DFT results

* amorphous InGaZnO4 of low density (5.24 g/cm³), O atom (bonded to 1 Ga and 2 Zn; to 1 In, 1 Ga and 2 Zn without the defect; 2.41 Å from the defect) at interstitial H (charge -1; as a hydroxyl; nearest metals Ga at 2.4 Å, Zn at 2.5 Å, Ga at 3.1 Å, Ga at 3.6 Å and Zn at 3.6 Å): HSE06 on r²SCAN geometries (remark: such values missed their lab check; a learned potential made the glass; it may ionize in a larger cell; metals trap two of the electrons, and in HSE06 such forms are almost never as stable as charge +1; includes a lasting rearrangement of the glass; the sign means little, as η is near 1) C_Q(¹⁷O) -5.12 MHz